Simulation summary

Sr2Pb in Pnma, (001) surface, 5.0 Å film by r2SCAN+SOC (remark: doubtful: it includes the strain energy of another functional's geometry) -> surface energy 0.4 J/m²
orthorhombic perovskite ZnGeO$_{3}$, (001) face, 7.5 Å thick layer by r²SCAN -> surface energy 1.4 J/m²
MgPdGa in Pnma, (010) surface, 6.3 Å film by HSE06 (remark: doubtful: it includes the strain energy of another functional's geometry) -> surface energy 1.1 J/m²
HfRuSi in No. 62, (100) face, 9.5 Å thick layer by HSE06 (remark: doubtful: it includes the strain energy of another functional's geometry) -> surface energy 2.9 J/m²
TiIrZn$_{2}$ in No. 216, (110) face, 10.8 Å thick layer by optB88-vdW (remark: doubtful: it includes the strain energy of another functional's geometry) -> surface energy 1.7 J/m²
VCu$_{2}$ in No. 139, (101) face, 9.8 Å thick layer by PBEsol -> surface energy 2.4 J/m²
BaV$_{2}$O$_{6}$ in No. 12, (010) face, 5.6 Å thick layer by MS0 (remark: doubtful: it includes the strain energy of another functional's geometry) -> surface energy 0.2 J/m²
La$_{3}$Rh$_{2}$PtSn$_{3}$ in No. 189, (10$\bar{1}$0) face, 6.5 Å thick layer by vdW-DF2 (remark: doubtful: it includes the strain energy of another functional's geometry) -> surface energy 0.8 J/m²
CsBeBr$_{3}$ in No. 36, (010) face, 7.1 Å thick layer by HSE06 -> surface energy 0.1 J/m²
Y$_{5}$Ir$_{4}$Ni in No. 123, (110) face, 7.1 Å thick layer by BLYP (remark: doubtful: it includes the strain energy of another functional's geometry) -> surface energy 1.1 J/m²
K$_{2}$Ni$_{3}$Se$_{4}$ in No. 70, (010) face, 7.8 Å thick layer by PET-OMat-S (machine-learned potential) -> surface energy 0.7 J/m²
CoAu$_{8}$ in No. 139, (100) face, 17.4 Å thick layer by PET-OMat-S (machine-learned potential) (remark: not the ground state) -> surface energy 0.9 J/m²
TiMoAl$_{2}$ in No. 44, (010) face, 12.6 Å thick layer by mBEEF (remark: doubtful: it includes the strain energy of another functional's geometry) -> surface energy 1.9 J/m²
BaBiS$_{2}$F in No. 129, (100) face, 4.2 Å thick layer by r2SCAN+SOC -> surface energy 0.3 J/m²
Ba4PtP in C2/c, (001) surface, 6.3 Å film by r²SCAN -> surface energy 0.3 J/m²
YScCu in No. 107, (110) face, 14.1 Å thick layer by BLYP (remark: doubtful: it includes the strain energy of another functional's geometry) -> surface energy 0.7 J/m²
In$_{3}$As$_{2}$Sb in No. 36, (110) face, 8.6 Å thick layer by r2SCAN+SOC (remark: doubtful: it includes the strain energy of another functional's geometry) -> surface energy 0.4 J/m²
TiVN in No. 14, (100) face, 10.0 Å thick layer by r²SCAN -> surface energy 3.0 J/m²
ThIrAl in No. 189, (10$\bar{1}$0) face, 12.3 Å thick layer by PBEsol -> surface energy 1.7 J/m²
bcc Fe, (110) face, 9.9 Å thick layer by PET-OMat-S (machine-learned potential) -> surface energy 2.6 J/m² [observed: Fe (α (bcc), Im-3m): mean surface energy = 2.2 J/m²]
Hf$_{5}$MoRu$_{4}$ in No. 123, (101) face, 12.6 Å thick layer by BEEF-vdW (remark: doubtful: it includes the strain energy of another functional's geometry) -> surface energy 2.8 J/m²
ordered In$_{0.2}$Al$_{0.8}$N in No. 82, (100) face, 14.2 Å thick layer by PBEsol+D3 (remark: doubtful: it includes the strain energy of another functional's geometry) -> surface energy 3.9 J/m²
barite (BaSO$_{4}$), (001) face, 7.1 Å thick layer by HSE06 -> surface energy 0.3 J/m²
Fr$_{2}$NaInF$_{6}$ in No. 225, (110) face, 9.5 Å thick layer by r²SCAN -> surface energy 0.4 J/m²
C11b MoGe$_{2}$, (100) face, 9.9 Å thick layer by r2SCAN+SOC -> surface energy 2.1 J/m²
Pd$_{2}$Se$_{3}$ in No. 60, (010) face, 9.8 Å thick layer by PBEsol -> surface energy 0.7 J/m²
Pt$_{2}$NiSi$_{4}$ in No. 166, (11$\bar{2}$0) face, 3.8 Å thick layer by SevenNet-0 (machine-learned potential) -> surface energy 1.0 J/m²
Hf$_{4}$AlP in No. 97, (100) face, 16.3 Å thick layer by PBEsol -> surface energy 2.5 J/m²
La$_{2}$Au$_{2}$Al in No. 127, (100) face, 11.8 Å thick layer by r2SCAN+D3(BJ)+SOC (remark: doubtful: it includes the strain energy of another functional's geometry) -> surface energy 1.4 J/m²
IrAl2 in P-62m, (10-10) surface, 12.3 Å film by TM (remark: doubtful: it includes the strain energy of another functional's geometry) -> surface energy 2.3 J/m²
Hf$_{5}$In in No. 123, (110) face, 6.6 Å thick layer by PET-OMat-S (machine-learned potential) -> surface energy 1.5 J/m²
LaSc$_{2}$Rh$_{9}$ in No. 12, (100) face, 8.4 Å thick layer by vdW-DF3-opt2 (remark: doubtful: it includes the strain energy of another functional's geometry) -> surface energy 2.1 J/m²